Relaxed structures from a DFT study of interstitial H near the interface of HfO2 on GaAs(110)

They can include metastable forms and reference structures, such as a clean host or a free molecule. Learned potentials proposed many of the starting structures, and made any amorphous part.

A periodic cell (As96Ga96H9Hf78O156, charge -1), relaxed in HSE06:
435
Lattice="11.3358 12.0234 0 -11.3358 12.0234 0 -0.0142 0.5917 27.5038" pbc="T T T"
As -4.293 12.145 0.004
As 7.051 12.143 0
Ga -3.137 14.305 0.108
Ga 8.209 14.305 0.09
As -10.077 12.138 0.31
As 1.239 12.138 0.283
As -4.45 16.405 0.293
As 6.9 16.404 0.278
As 1.328 4.043 0.442
Ga -8.499 14.083 0.442
Ga 2.827 14.067 0.433
Ga -2.642 10.378 0.452
Ga 8.691 10.38 0.491
As 1.33 16.065 0.453
Ga -2.824 6.168 0.615
As -3.999 8.318 0.642
Ga -8.668 10.162 0.572
Ga 2.638 10.157 0.557
As 1.251 8.093 0.693
As 7.331 8.32 0.656
Ga -2.841 18.189 0.65
As 1.304 20.111 0.741
Ga 2.603 6.05 0.792
Ga 2.632 18.053 0.804
As -1.519 2.176 2.188
Ga -5.481 12.214 2.207
Ga 5.847 12.211 2.196
As -1.525 14.201 2.19
Ga 0.025 0.232 2.406
As -7.016 10.245 2.372
As 4.303 10.246 2.356
Ga 0.022 12.255 2.387
As -7.033 14.144 2.426
As 4.303 14.145 2.41
Ga -5.683 16.205 2.419
Ga 5.668 16.198 2.407
Ga -0.022 4.082 2.462
As 4.309 6.217 2.496
Ga -5.625 8.242 2.503
Ga 5.693 8.245 2.504
As -1.377 10.253 2.537
Ga -0.029 16.106 2.467
As 4.33 18.234 2.504
As -1.377 6.138 2.554
As -1.381 18.162 2.573
As -1.372 22.276 2.564
Ga -0.082 8.204 2.695
Ga -0.08 20.225 2.712
As 7.085 12.194 4.347
Ga -2.816 14.184 4.3
Ga 8.526 14.179 4.3
As 1.472 4.153 4.417
Ga -8.455 10.239 4.4
Ga 2.876 10.243 4.393
As -9.895 12.236 4.433
As -4.248 12.195 4.357
As 1.436 12.238 4.418
Ga 2.927 14.183 4.44
As -4.258 16.174 4.427
As 1.472 16.178 4.411
As 7.088 16.171 4.416
Ga -2.85 6.151 4.5
Ga 2.864 6.187 4.491
As -4.216 8.196 4.495
As 1.476 8.212 4.549
As 7.108 8.198 4.495
Ga -2.826 10.223 4.498
Ga 8.503 10.222 4.513
Ga -8.408 14.183 4.455
Ga -2.861 18.178 4.51
Ga 2.868 18.209 4.487
As 1.479 20.233 4.561
As -1.396 2.179 6.337
As -1.399 14.204 6.33
Ga 0.045 4.169 6.411
As -7.066 10.202 6.424
As 4.265 10.207 6.421
Ga -5.629 12.19 6.385
Ga 0.032 12.21 6.447
Ga 5.702 12.195 6.371
Ga 0.04 16.195 6.402
Ga 5.699 16.189 6.445
Ga 0.033 0.185 6.46
As -1.382 6.175 6.463
As 4.292 6.179 6.492
Ga -5.644 8.198 6.48
Ga 0.034 8.188 6.531
Ga 5.684 8.202 6.479
As -1.375 10.195 6.482
As -7.048 14.185 6.487
As 4.286 14.189 6.469
Ga -5.639 16.187 6.463
As -1.39 18.2 6.464
As 4.294 18.203 6.484
Ga 0.026 20.211 6.536
As -1.38 22.221 6.493
Ga -2.803 14.197 8.35
As 1.478 4.179 8.402
Ga -8.487 10.203 8.433
Ga 2.852 10.207 8.44
As -4.201 12.174 8.378
As 7.131 12.183 8.364
Ga 8.535 14.203 8.357
As 1.473 16.207 8.385
Ga -2.799 6.177 8.466
Ga 2.892 6.178 8.513
As -4.218 8.194 8.477
As 1.471 8.172 8.514
As 7.11 8.2 8.474
Ga -2.766 10.177 8.504
Ga 8.56 10.185 8.509
As -9.912 12.197 8.497
As 1.425 12.198 8.481
Ga -8.472 14.178 8.488
Ga 2.86 14.183 8.467
As -4.23 16.193 8.472
As 7.108 16.2 8.451
Ga -2.813 18.203 8.459
Ga 2.884 18.208 8.497
As 1.459 20.2 8.516
As -1.334 2.201 10.336
Ga 5.69 12.187 10.34
As -1.331 14.213 10.314
Ga 0.104 4.187 10.405
As -7.118 10.206 10.447
Ga -5.641 12.171 10.359
Ga 0.086 16.213 10.378
Ga 5.643 16.196 10.439
As -1.386 18.188 10.44
As -1.373 6.16 10.463
As 4.289 6.196 10.544
Ga 0.099 8.119 10.548
Ga -5.666 8.223 10.462
Ga 5.66 8.233 10.455
As -1.3 10.137 10.505
As 4.214 10.216 10.462
Ga 0.049 12.193 10.542
As -7.071 14.162 10.5
As 4.255 14.176 10.477
Ga -5.683 16.185 10.479
As 4.273 18.226 10.524
Ga 0.071 20.159 10.541
As -1.318 22.18 10.514
Ga -11.291 12.205 10.56
As -4.026 12.157 12.205
As 7.305 12.178 12.191
Ga -2.809 14.269 12.225
Ga 8.514 14.297 12.247
Ga -2.938 18.234 12.334
As 1.578 4.146 12.38
Ga -2.934 6.207 12.359
As 7.04 8.225 12.447
As 1.518 16.184 12.357
As 7.045 16.211 12.433
As -4.292 8.224 12.467
Ga -2.729 10.106 12.487
Ga 8.591 10.114 12.501
Ga -8.572 10.21 12.464
Ga 2.769 10.194 12.5
As -4.264 16.187 12.472
As 1.512 8.081 12.589
As 1.394 12.219 12.636
Ga -8.373 14.115 12.614
Ga 2.92 14.152 12.572
Ga 2.968 18.154 12.646
As 1.469 20.142 12.581
Ga 3.044 6.108 12.703
As -9.955 12.222 12.666
Ga 5.709 12.082 13.922
Ga -5.498 11.999 14.042
As -1.305 2.346 14.194
Ga 0.022 4.498 14.182
As -1.334 14.346 14.173
Ga -0.049 16.51 14.174
As -1.633 6.248 14.396
Ga -0.114 8.2 14.423
As -7.16 10.222 14.37
As 4.199 10.206 14.404
As -1.672 18.29 14.366
Ga -0.162 20.231 14.424
Ga -5.705 8.229 14.509
Ga 5.7 8.224 14.524
As 4.369 14.063 14.538
Ga 5.705 16.165 14.519
As -1.484 10.203 14.646
Ga -0.177 12.259 14.624
As -6.876 14.008 14.576
Ga -5.517 16.092 14.626
Ga 11.112 12.233 14.654
As 4.299 18.18 14.737
As -1.548 22.22 14.687
As 4.413 6.113 14.804
H -2.384 14.367 15.262
H 8.984 14.43 15.286
O 1.127 5.073 15.508
O 1.099 17.035 15.471
O 6.502 11.696 15.595
H -4.751 8.466 15.73
H 6.654 8.476 15.738
O -4.696 11.531 15.665
O 7.029 16.151 15.947
O -4.187 15.938 16.149
O 0.393 8.041 16.324
O 0.368 20.043 16.327
O 0.04 0.744 16.535
O 0.139 12.832 16.483
Hf -7.126 11.932 16.565
Hf 4.38 11.951 16.601
Hf -2.999 5.617 16.703
Hf -2.944 17.58 16.716
Hf 1.582 18.292 16.804
Hf 1.526 6.29 16.899
O -1.614 16.164 16.944
O -2.694 7.956 17.171
O -2.677 19.854 17.211
O -2.279 3.833 17.301
Hf -1.13 9.152 17.275
O -4.825 6.312 17.381
Hf 7.222 11.605 17.393
O -4.812 18.248 17.447
Hf -1.132 21.061 17.367
O -6.293 10.359 17.511
O -8.776 10.756 17.471
O 2.763 10.789 17.453
Hf -4.366 11.107 17.543
O -8.339 13.232 17.46
O 3.116 13.249 17.455
O 5.863 13.222 17.469
O 3.227 7.497 17.611
O -5.542 12.944 17.554
Hf -0.823 14.505 17.578
Hf 6.925 14.892 17.622
O 3.201 19.506 17.565
Hf -0.977 2.348 17.685
O 2.853 4.93 17.745
O 5.375 10.519 17.749
O 8.524 13.338 17.712
Hf -4.569 14.655 17.734
O 2.91 16.919 17.658
O 8.956 10.643 17.804
O -2.35 10.775 17.779
O -6.316 15.725 17.848
O 5.117 15.815 17.843
O -2.671 13.678 17.93
Hf 4.623 5.93 17.994
Hf 1.325 12.247 18.044
Hf 4.611 17.944 17.985
Hf -10.104 12.205 18.094
O 1.035 2.498 18.228
O 0.216 5.642 18.169
O 1.165 14.567 18.208
O 0.446 17.713 18.227
Hf 3.703 9.316 18.447
Hf -8.196 15.054 18.409
Hf 3.225 15.061 18.404
Hf -7.756 9.276 18.461
O 0.121 10.505 18.562
O -2.635 6.007 18.679
O -2.618 17.879 18.735
O -0.03 22.459 18.745
Hf -4.049 7.567 18.808
O -4.416 9.487 18.934
Hf -3.927 19.522 18.907
O -0.754 8.093 19.038
O -0.398 13.068 19.142
O -0.806 19.979 19.115
O -6.204 7.606 19.219
O 5.259 7.717 19.209
O 10.8 12.963 19.161
O -4.076 11.84 19.531
O 7.26 11.777 19.499
Hf -2.018 11.964 19.461
Hf 9.327 11.687 19.603
O -0.96 3.422 19.686
Hf -0.864 6.138 19.69
O 7.149 15.246 19.661
O -4.247 15.254 19.682
O -0.892 15.595 19.68
Hf -0.786 17.95 19.675
O 2.14 9.13 19.824
O 7.618 9.239 19.823
O 2.079 21.124 19.896
O -9.409 12.732 19.998
O 1.97 12.732 19.98
O 4.357 14.171 20.048
O -6.453 17.243 19.982
O 4.911 17.211 19.984
O 2.231 3.744 20.088
O -7.001 14.167 20.054
O 2.275 15.804 20.084
O -7.09 10.296 20.173
O 4.224 10.343 20.192
Hf 0.14 9.328 20.319
Hf 0.726 14.469 20.437
Hf 0.099 21.181 20.432
Hf 0.688 2.423 20.459
Hf 6.277 10.463 20.649
Hf -4.955 10.461 20.725
O -4.111 6.968 20.78
O -4.11 18.835 20.829
Hf -2.573 3.406 20.921
O -1.272 10.723 20.938
O -2.403 13.391 20.943
Hf -2.582 15.478 20.91
O 8.919 13.274 20.989
Hf -5.847 15.496 21.002
Hf 5.522 15.484 20.981
O 0.645 6.368 21.074
H -3.437 9.299 21.06
O 0.632 18.437 21.11
O -1.261 22.635 21.135
O -2.003 5.331 21.188
Hf 5.234 6.801 21.243
Hf -7.842 12.629 21.25
Hf 5.227 18.811 21.224
Hf 3.494 12.644 21.252
O -1.949 17.356 21.272
O 3.262 7.081 21.425
O 3.273 19.102 21.461
Hf 2.235 5.171 21.577
O -1.267 8.086 21.59
O -5.934 12.044 21.647
O 5.419 12.104 21.61
Hf 2.241 17.206 21.587
Hf -8.219 9.181 21.727
Hf 3.103 9.175 21.703
O -1.322 20.094 21.745
O -6.057 8.828 21.888
O 5.268 8.822 21.873
O 0.148 1.285 22.105
O 0.874 3.695 22.14
O 0.116 13.35 22.08
O 0.878 15.749 22.132
O -4.154 16.378 22.119
O 7.187 16.388 22.102
O 1.115 8.974 22.172
O -7.26 16.316 22.275
O 4.098 16.316 22.263
O 1.122 20.953 22.265
O 7.499 10.836 22.36
O -3.7 11.12 22.443
O -8.307 11.068 22.548
O 3.048 11.07 22.542
Hf -3.211 6.305 22.561
Hf -2.213 9.63 22.621
O -8.447 13.893 22.606
O 2.871 13.914 22.586
Hf -3.186 18.312 22.6
O -5.445 14.342 22.727
O 5.917 14.345 22.725
Hf -1.745 12.93 22.84
O -2.058 15.047 22.839
Hf -2.17 21.616 22.799
O -2.044 3.007 22.851
Hf 9.648 12.935 22.876
Hf 0.173 7.299 23.011
Hf 0.183 19.291 23.099
O -5.461 6.52 23.165
O -5.5 18.545 23.183
O 1.759 5.931 23.383
O -3.616 8.314 23.365
Hf -5.09 12.321 23.443
Hf 6.237 12.273 23.404
O 1.771 17.944 23.413
O -3.628 20.301 23.365
O -1.386 6.097 23.572
O -1.258 11.161 23.712
Hf 0.905 14.447 23.739
O -1.375 18.11 23.652
Hf 0.939 2.408 23.756
O 10.002 11.166 23.834
Hf -5.556 8.651 23.915
Hf 5.759 8.657 23.91
O 3.495 8.848 23.929
O -7.828 8.864 23.953
O 7.888 13.172 24.046
Hf -7.14 15.068 23.993
Hf 4.194 15.071 23.969
Hf -3.749 15.244 24.017
Hf 7.569 15.217 23.998
O -1.116 8.632 24.104
O -3.443 13.229 24.107
O -1.111 20.642 24.236
O -5.808 10.614 24.284
O 5.503 10.612 24.303
O -3.547 5.335 24.455
Hf -7.933 11.37 24.545
Hf 3.381 11.385 24.536
O -6.786 12.986 24.528
O 4.561 12.979 24.476
O -3.552 17.375 24.496
O -0.633 1.462 24.628
O 1.686 12.452 24.639
O -0.67 13.486 24.594
O -9.636 12.429 24.667
O 3.974 5.048 24.809
O 2.391 15.25 24.833
O 3.986 17.066 24.803
O 2.392 3.23 24.856
O 0.154 4.259 24.891
O 0.157 16.274 24.92
O -5.437 15.583 25.017
O 5.901 15.569 25.015
O 0.841 7.306 25.144
Hf -5.552 17.724 25.193
Hf 5.798 17.71 25.183
O 0.861 19.315 25.201
Hf -1.554 5.121 25.331
Hf 1.994 5.271 25.279
O 0.933 9.885 25.306
Hf -0.073 11.68 25.335
Hf 2.01 17.276 25.303
Hf -1.54 17.143 25.398
O 0.942 21.904 25.364
Hf -0.045 23.706 25.412
O -5.681 7.618 25.563
O 5.646 7.637 25.565
Hf 2.512 8.554 25.652
Hf 2.535 20.568 25.677
O -2.543 3.401 25.773
O -2.54 15.433 25.802
Hf -0.647 8.594 25.998
Hf -0.61 20.611 26.125
O -7.929 10.32 26.313
O 3.384 10.325 26.295
O 3.063 6.787 26.413
O 3.093 18.8 26.431
O -1.627 6.801 26.533
O -1.365 10.454 26.547
O -1.606 18.82 26.605
O -1.331 22.472 26.63
H -7.446 14.655 26.798
H 3.878 14.652 26.784
H -4.919 8.842 26.955
H 6.426 8.848 26.958
